formula	system	method	remark	result
hydroxylated (101) face of α-cristobalite SiO$_{2}$ with 4.9 OH nm⁻² present as single silanols	band of the Si-O stretch of OH bonded to Hf and Si (one mode per cell) at the reacting site after the step Hf-O-H* + Hf(NMe2)4 → Hf-O-Hf(NMe2)3* + HNMe2 (earlier: HfCl4 binds at O-H and loses Cl as HCl, then H2O replaces the grafted group's Cl with OH, releasing HCl (three times)), slab model with a cell area of 1.6 nm²	r2SCAN+rVV10	such values missed their lab check in r2SCAN+rVV10; the product may have lower forms	harmonic frequency 862 cm⁻¹; harmonic wavenumber ν̃ of the deuterated analogue (D instead of H) 873 cm⁻¹
monoclinic HfO$_{2}$	vacancy-C pair (V$_\text{O}$–C$_\text{O}$), O sites: CN = 4 to Hf, d$_{avg}$ = 2.20 Å, and CN = 3 to Hf, d$_{avg}$ = 2.08 Å, M = 0 μB (q = 0), 1 μB (q = -1)	r2SCAN + one-dimensional multiphonon theory with HSE06 coupling	other routes probably dominate; such values missed their lab check badly, and real capture can be far faster	direct multiphonon electron capture cross-section at 300 K, charge state 0 3.7e-16 cm²